Calculated properties

Q: What does r²SCAN give for PtPd5Y2Si (Cm) (remark: doubtful: the cell and its end members may not have kept one structure)?
A: The ΔE_mix vs. R-3m Y2Pt6Si and R-3m Y2Pd6Si is -10.37 meV per atom.

Q: What does SOGGA11 give for Pt3Pd3Y2Si (P1) (remark: doubtful: it includes the strain energy of another functional's geometry)?
A: The ΔE_mix vs. R-3m Y2Pt6Si and R-3m Y2Pd6Si is -17.16 meV per atom.